Simulation summary

Task: estimate the PBEsol result for cubic Ca3GaO (calcium gallium oxide) [Pm-3m].
Answer: DOS within ~0.4 eV of E_F 0.574 states/eV per atom and highest phonon frequency at q = 0 for the cell used in the calculation 348.3 cm^-1

Q: What does GAM give for tetragonal AuAl intermetallic [P4/nmm] (remark: doubtful: it relaxed to a cell whose proportions differ from the given one's by over 8%)?
A: The DOS within ~0.4 eV of E_F is 0.246 states/eV per atom.

Q: What does LDA give for Ge4S7Te [Pm]?
A: The DOS within ~0.4 eV of E_F is 0.187 states/eV per atom.

Task: estimate the optB86b-vdW result for monoclinic Au3Sn6BiSb2 (gold tin bismuth antimonide) [C2/m].
Answer: DOS within ~0.4 eV of E_F 0.477 states/eV per atom

Q: What does r2SCAN+rVV10 give for tetragonal Ti8Fe2ZnCd intermetallic [I4/mmm] (-0.75% uniaxial strain parallel to [001])?
A: The DOS within ~0.4 eV of E_F is 0.696 states/eV per atom, the strain energy is 0.251 meV/atom and the applied uniaxial stress (σ > 0 for tension) is -0.779 GPa.

Q: What does PBEsol give for Ti6Nb3NiPd2 [Cmmm] (+2.25% shear strain between [100] and [001])?
A: The DOS within ~0.4 eV of E_F is 1.014 states/eV per atom, the strain energy is 1.556 meV/atom and the shear stress σ_s is 1.445 GPa.

Task: estimate the PBEsol result for monoclinic Ti5Mn3Ge4 (titanium manganese germanide) [C2/m].
Answer: DOS within ~0.4 eV of E_F 0.771 states/eV per atom, spin polarization near E_F 24.04 %, G_Hill 68.38 GPa, isotropic Young's modulus in the Voigt–Reuss–Hill (VRH) scheme 178.2 GPa, highest phonon frequency at q = 0 for the cell used in the calculation 335.4 cm^-1 and highest spin moment of any atom 2.082 μ_B

Task: estimate the r²SCAN result for trigonal Au4Ge4Bi3Sb [P3m1].
Answer: DOS within ~0.4 eV of E_F 0.449 states/eV per atom and highest phonon frequency at q = 0 for the cell used in the calculation 150.8 cm^-1

Task: estimate the mTASK result for Ge3As4 [Fd-3m].
Answer: DOS within ~0.4 eV of E_F 0.469 states/eV per atom

Q: What does HSEsol give for monoclinic ordered Mo1.5W1.5Pt [C2]?
A: The DOS within ~0.4 eV of E_F is 0.592 states/eV per atom and the mixing energy relative to Mo3Pt and W3Pt in the P2/m structure is -3.770 meV/atom.

Task: estimate the r2SCAN+rVV10 result for tetragonal Sc6Ru2Li3Ag intermetallic [I4mm].
Answer: DOS within ~0.4 eV of E_F 0.758 states/eV per atom and mixing energy relative to Sc3RuAg2 and Sc3RuLi2 in the P4/mmm structure -14.66 meV/atom

Task: estimate the LAK result for monoclinic CoNi2Si3P6 [C2].
Answer: DOS within ~0.4 eV of E_F 0.444 states/eV per atom

Task: estimate the HSE06 result for orthorhombic HfZrV2Sn2 intermetallic [Cmcm].
Answer: DOS within ~0.4 eV of E_F 0.451 states/eV per atom, G_Hill 40.31 GPa, isotropic Young's modulus in the Voigt–Reuss–Hill (VRH) scheme 110.2 GPa, highest phonon frequency at q = 0 for the cell used in the calculation 288.2 cm^-1, ν_H 0.367 and polycrystalline P-wave velocity 4.668 km/s

Task: estimate the optPBE-vdW result for tetragonal Nb2NiAl8 intermetallic [P4/mmm].
Answer: DOS within ~0.4 eV of E_F 0.548 states/eV per atom

Q: What does LDA give for orthorhombic AgAl intermetallic [Pmma]?
A: The DOS within ~0.4 eV of E_F is 0.209 states/eV per atom.

Task: estimate the r²SCAN result for monoclinic AgAuNi10 intermetallic [C2/m].
Answer: DOS within ~0.4 eV of E_F 1.048 states/eV per atom, spin polarization near E_F -71.62 % and highest spin moment of any atom 0.797 μ_B

Q: What does LDA give for tetragonal HfTa2V3C6 (hafnium tantalum vanadium carbide) [P4/mmm]?
A: The DOS within ~0.4 eV of E_F is 0.507 states/eV per atom.

Q: What does PBEsol give for rhombohedral ZrNb2N3 (zirconium niobium nitride) [R32]?
A: The DOS within ~0.4 eV of E_F is 0.332 states/eV per atom.

Task: estimate the HSE06 result for orthorhombic CaNbO3 (calcium niobium oxide) [Imma].
Answer: DOS within ~0.4 eV of E_F 0.274 states/eV per atom

Q: What does r²SCAN give for orthorhombic Y2Co2Ga intermetallic [Immm]?
A: The DOS within ~0.4 eV of E_F is 0.829 states/eV per atom.

Task: estimate the r2SCAN+D3(BJ) result for orthorhombic V5In intermetallic [Cmmm].
Answer: DOS within ~0.4 eV of E_F 0.842 states/eV per atom

Q: What does r²SCAN give for monoclinic Zr6Ni2ON [C2/m]?
A: The DOS within ~0.4 eV of E_F is 0.591 states/eV per atom, the highest phonon frequency at q = 0 for the cell used in the calculation is 494.7 cm^-1 and the mixing energy relative to Zr3NiO and Zr3NiN in the Cmcm structure is -5.959 meV/atom.

Q: What does LDA give for trigonal La3Tl2Ga intermetallic [P-3m1]?
A: The DOS within ~0.4 eV of E_F is 0.826 states/eV per atom.

Q: What does optB86b-vdW give for trigonal In3Al3P5Sb [P3m1]?
A: The DOS within ~0.4 eV of E_F is 0.092 states/eV per atom.

Q: What does MS-B86bl give for tetragonal MoFe3Si2 (molybdenum iron silicide) [P4/mmm]?
A: The DOS within ~0.4 eV of E_F is 0.484 states/eV per atom.

Q: What does HSE06 give for orthorhombic BaAu2Si2 (barium gold silicide) [Fmmm]?
A: The DOS within ~0.4 eV of E_F is 0.310 states/eV per atom and the highest phonon frequency at q = 0 for the cell used in the calculation is 314.8 cm^-1.

Task: estimate the PBEsol result for In3SnGe2Sb3 [R3].
Answer: DOS within ~0.4 eV of E_F 0.377 states/eV per atom, G_Hill 19.48 GPa, isotropic Young's modulus in the Voigt–Reuss–Hill (VRH) scheme 51.09 GPa, highest phonon frequency at q = 0 for the cell used in the calculation 156.4 cm^-1, mixing energy relative to InSnSb and InGeSb in the P3m1 structure 6.728 meV/atom and ν_H 0.312

Task: estimate the PBEsol result for orthorhombic Lu2CuO4 (lutetium copper oxide) [Cmce] (lattice parameters set to La2CuO4 values).
Answer: DOS within ~0.4 eV of E_F 0.198 states/eV per atom

Q: What does HSE06 give for orthorhombic RuIr2 intermetallic [Cmcm]?
A: The DOS within ~0.4 eV of E_F is 0.813 states/eV per atom.

Task: estimate the r²SCAN result for tetragonal Co2NiAl intermetallic [P4/mmm].
Answer: DOS within ~0.4 eV of E_F 0.701 states/eV per atom, spin polarization near E_F -61.21 %, highest phonon frequency at q = 0 for the cell used in the calculation 370.7 cm^-1 and highest spin moment of any atom 1.679 μ_B

Task: estimate the r²SCAN result for monoclinic Rb2KPdCl4F2 [C2/m].
Answer: DOS within ~0.4 eV of E_F 0.284 states/eV per atom and highest phonon frequency at q = 0 for the cell used in the calculation 503.9 cm^-1

Task: estimate the HSE12 result for tetragonal Sc6CuAuIn4 intermetallic [I4/mmm].
Answer: DOS within ~0.4 eV of E_F 0.394 states/eV per atom and mixing energy relative to Sc3AuIn2 and Sc3CuIn2 in the P4/mmm structure -4.922 meV/atom